Computed values

Calculations on the reaction TiCpCl* → TiCl* + (Cp)* on Si/Ti-terminated C54-TiSi2(131) (axes a < b < c) with harmonic transition-state theory on optB88-vdW//rev-vdW-DF2 (remark: the same calculation in rev-vdW-DF2 missed its lab check on barriers; the saddle has no imaginary mode on a rigid slab; the surface itself rearranges; DFT didn't follow the whole path) yield a log10 of the forward rate coefficient in s⁻¹ at 200 °C of -1.2, a log10 of the forward rate coefficient in s⁻¹ at 300 °C of 1.2, a log10 of the forward rate coefficient in s⁻¹ at 400 °C of 2.9 and a log10 of the site-normalized backward rate constant in s⁻¹ at unit coverages, 300 °C of 8.5.
Calculations on the reaction Sc(Me-amd)3* → Sc(Me-amd)2* + Me-amd* on Al/Sc-terminated Al3Sc(111) precovered with 2.0 Me-amd per nm² (2.03 nm² cell, Me-amd: N,N'-dimethylacetamidinate) with harmonic transition-state theory on optB88-vdW//rev-vdW-DF2 (remark: the same calculation in rev-vdW-DF2 missed its lab check on clean surfaces' barriers; the layer rearranges into a higher form than its reference, and a lower one may exist; may be too fast, as any rise to the separated fragments isn't counted) yield a log10 of the forward rate coefficient in s⁻¹ at 200 °C of -1.3, a log10 of the forward rate coefficient in s⁻¹ at 300 °C of 0.4 and a log10 of the forward rate coefficient in s⁻¹ at 400 °C of 1.6.
With harmonic transition-state theory on rev-vdW-DF2, we obtain for the reaction AlH3(N(CH3)3)* → AlH3* + N(CH3)3* on Al/Ni-terminated NiAl(110) precovered with 2.4 dmap per nm² (1.64 nm² cell, dmap: 1-dimethylamino-2-propoxide) (remark: this method missed its lab check on clean surfaces' barriers; the layer has a lower arrangement that the search missed; the barrier may be far too high, as the path may not begin at the reactant's lowest pose; may be too fast, as any rise to the separated fragments isn't counted) a log10 of the forward rate coefficient in s⁻¹ at 200 °C of 3.6, a log10 of the forward rate coefficient in s⁻¹ at 300 °C of 5.2 and a log10 of the forward rate coefficient in s⁻¹ at 400 °C of 6.3.
With harmonic transition-state theory on rev-vdW-DF2, we obtain for the reaction Ru(Cp)* → Ru* + (Cp)* on Al-terminated RuAl(100) precovered with 7.4 Al per nm² (1.07 nm² of surface per periodic cell) (remark: this method missed its lab check on clean surfaces' barriers; DFT didn't follow the whole path) a log10 of the forward rate coefficient in s⁻¹ at 200 °C of -8.5, a log10 of the forward rate coefficient in s⁻¹ at 300 °C of -4.7, a log10 of the forward rate coefficient in s⁻¹ at 400 °C of -2.1 and a log10 of the site-normalized backward rate constant in s⁻¹ at unit coverages, 300 °C of 10.5.
With harmonic transition-state theory on optB88-vdW//rev-vdW-DF2, we obtain for the dissociation of Al(CH₃CH(CH₂)CH₃)2(Cp)* into Al(CH₃CH(CH₂)CH₃)(Cp)* and CH₃CH(CH₂)CH₃* on Al/Ir-terminated IrAl(110) (remark: the same calculation in rev-vdW-DF2 missed its lab check on barriers; an adsorbate's ring lies on the surface, and has nearly left its metal) a log10 of the forward rate coefficient in s⁻¹ at 200 °C of 8.0, a log10 of the forward rate coefficient in s⁻¹ at 300 °C of 8.9, a log10 of the forward rate coefficient in s⁻¹ at 400 °C of 9.6 and a log10 of the site-normalized backward rate constant in s⁻¹ at unit coverages, 300 °C of 4.8.
With harmonic transition-state theory on RPBE//rev-vdW-DF2, we obtain for the reaction Ru(CH3)Cp(CO)2* + O* → Ru(CH2)Cp(CO)2* + OH* on Ru(0001) precovered with 10.1 O per nm² (1.59 nm² of surface per periodic cell) (remark: the barrier may be too high, as the path starts above the reactants' lowest state; may be too fast, as any rise to the separated fragments isn't counted) a 200 °C forward rate constant per site at unit coverages, log10(k/s⁻¹) of 10.1, a 300 °C forward rate constant per site at unit coverages, log10(k/s⁻¹) of 11.0 and a 400 °C forward rate constant per site at unit coverages, log10(k/s⁻¹) of 11.6.
Calculations on CH₃CH(CH₃)OH* → CH₃CH(CH₃)O* + H* on Mo(110) precovered with 2.7 CH₂CHCH₂/nm² (1.12 nm² of surface per periodic cell) with harmonic transition-state theory on rev-vdW-DF2 (remark: this method missed its lab check on clean surfaces' barriers; the barrier may be too high, as the path starts above the reactants' lowest state; may be too fast, as any rise to the separated fragments isn't counted) yield a log10 of the forward rate coefficient in s⁻¹ at 200 °C of 9.4, a log10 of the forward rate coefficient in s⁻¹ at 300 °C of 10.0 and a log10 of the forward rate coefficient in s⁻¹ at 400 °C of 10.5.
With harmonic transition-state theory on rev-vdW-DF2, we obtain for the surface reaction SiClOCH(CH₃)₂_ads → CH₃CH(CH₃)O_ads + SiCl_ads at the Si/Ti-terminated (0001) surface of Ti₅Si₃ (remark: this method missed its lab check on barriers; the program warned about an electronic state; the barrier may be too low, as DFT didn't follow the whole path) a log10 of the forward rate coefficient in s⁻¹ at 200 °C of 7.2, a log10 of the forward rate coefficient in s⁻¹ at 300 °C of 8.3, a log10 of the forward rate coefficient in s⁻¹ at 400 °C of 9.0 and a log10 of the site-normalized backward rate constant in s⁻¹ at unit coverages, 300 °C of 1.8.